DFT-HSE06 run on YbCl2 (space group Pnnm) finished: calculated band gap = 3.36 eV
DFT-HSE06 run on SnI2Cl6 (space group I4/m) finished: calculated band gap = 1.66 eV
r2SCAN+rVV10 run on SnInPS (space group P3m1) finished: calculated band gap = 0.82 eV
DFT-HSE06 run on TlSe-type InTlTe2 finished: calculated band gap = 0.94 eV [experiment: band gap = 0.86 eV (indirect)]
evGW0 run on MgBaH2F2 (space group Cmc21) finished: calculated band gap = 5.64 eV
DFT-HSE06 run on Li13(PNO3)(PO4)3 (space group Pm) finished: calculated band gap = 5.65 eV
DFT-r2SCAN run on CuMnLi3As2 (space group Pmm2) finished: calculated band gap = 1.09 eV
r2SCAN+rVV10 run on NbKSe2 (space group P63mc) finished: calculated band gap = 0.84 eV